DFT results

- Ge(100)-(2×1) slab, one OH plus one H per dimer, every OH on the same row side, after F substitution of 2.3 OH per square nanometre, A = 1.28 nm² per surface cell: r2SCAN+rVV10 pre-modification mean Bader charge of surface Ge that becomes bonded to 1 added F 0.42 e, ⟨q_Bader⟩ after modification, surface Ge coordinated by 1 added F 0.68 e, average initial length of the Ge–Ge back bonds left unbroken by the modification, for surface Ge atoms that bond to 1 added F 2.468 Å, average length of the unbroken Ge–Ge back bonds after surface modification, for surface Ge atoms with 1 added F attached 2.466 Å
- ZrN(100) surface carrying 1.2 adsorbed fluorine atoms per nm², with no adsorbates beforehand, A = 0.84 nm² per surface cell: r2SCAN+rVV10 pre-modification mean Bader charge of surface Zr that becomes bonded to 1 added F 1.99 e, ⟨q_Bader⟩ after modification, surface Zr coordinated by 1 added F 2.33 e, initial mean bond distance to back-bonded N neighbors, intact bonds, for surface Zr that takes up 1 added F 2.268 Å, mean bond distance from surface Zr carrying 1 added F to its back-bonded N neighbors, intact bonds, after modification 2.319 Å
- a rearranged form of bare β-Si3N4(0001), after adsorbing 0.7 HF per nm², 1.50 nm² cell: r2SCAN+rVV10 pre-modification mean Bader charge of surface N that becomes bonded to 1 added H -2.25 e, ⟨q_Bader⟩ after modification, surface N coordinated by 1 added H -1.97 e, initial mean bond distance to back-bonded Si neighbors, intact bonds, for surface N that takes up 1 added H 1.652 Å, mean bond distance from surface N carrying 1 added H to its back-bonded Si neighbors, intact bonds, after modification 1.747 Å
- HF-treated TiO2 anatase (001) (bare before treatment, 10.9 HF/nm² adsorbed), A = 1.28 nm² per surface cell: r2SCAN+rVV10 (remark: a rebuilt layer, which a real surface needn't reach; the starting surface has a lower form) pre-modification mean Bader charge of surface Ti that becomes bonded to 1 added F 2.31 e, ⟨q_Bader⟩ after modification, surface Ti coordinated by 1 added F 2.38 e, initial mean bond distance to back-bonded O neighbors, intact bonds, for surface Ti that takes up 1 added F 1.945 Å, mean bond distance from surface Ti carrying 1 added F to its back-bonded O neighbors, intact bonds, after modification 1.920 Å
- GaN(0001), with NH2 on three in four of the top Ga atoms and NH3 on the rest, after adsorbing 5.7 HCl per nm², 1.05 nm² cell: r2SCAN+rVV10 (remark: a rebuilt layer, which a real surface needn't reach; the polar slab has an unscreened field) pre-modification mean Bader charge of surface N that becomes bonded to 1 added H -1.66 e, ⟨q_Bader⟩ after modification, surface N coordinated by 1 added H -1.50 e, initial mean bond distance to back-bonded Ga neighbors, intact bonds, for surface N that takes up 1 added H 1.940 Å, mean bond distance from surface N carrying 1 added H to its back-bonded Ga neighbors, intact bonds, after modification 1.947 Å
- hydroxylated α-Al2O3(1-102), with 4.1 terminal OH and 4.1 bridging OH per nm², after adsorbing 6.6 HF per nm², A = 1.22 nm² per surface cell: r2SCAN+rVV10 (remark: a rebuilt layer, which a real surface needn't reach; the starting surface has a lower form) pre-modification mean Bader charge of surface Al that becomes bonded to 1 added F 2.59 e, ⟨q_Bader⟩ after modification, surface Al coordinated by 1 added F 2.61 e, initial mean bond distance to back-bonded O neighbors, intact bonds, for surface Al that takes up 1 added F 1.889 Å, mean bond distance from surface Al carrying 1 added F to its back-bonded O neighbors, intact bonds, after modification 1.916 Å
- InGaZnO4 (amorphous, initially bare) after 2-for-1 substitution of Cl for O at 7.7 O sites per square nanometer, A = 1.16 nm² per surface cell: r2SCAN+rVV10 (remark: a rebuilt layer, which a real surface needn't reach; one patch of a glass that a learned potential made) pre-modification mean Bader charge of surface Zn that becomes bonded to 1 added Cl 1.33 e, ⟨q_Bader⟩ after modification, surface Zn coordinated by 1 added Cl 1.29 e, initial mean bond distance to back-bonded O neighbors, intact bonds, for surface Zn that takes up 1 added Cl 1.929 Å, mean bond distance from surface Zn carrying 1 added Cl to its back-bonded O neighbors, intact bonds, after modification 1.966 Å
- initially bare GaAs(110), after adsorbing 11.8 H per nm², 1.35 nm² cell: r2SCAN+rVV10 (remark: a rebuilt layer, which a real surface needn't reach) pre-modification mean Bader charge, lifted surface Ga bonded to 2 added H 0.68 e, final mean Bader charge on lifted surface Ga with 2 bonds to added H 0.99 e, average pre-modification Ga–As bond distance over the unbroken backbonds of lifted surface Ga coordinated to 2 added H 2.417 Å, mean bond length after surface treatment for the retained back bonds to arsenic of a lifted surface gallium atom binding 2 added H 2.515 Å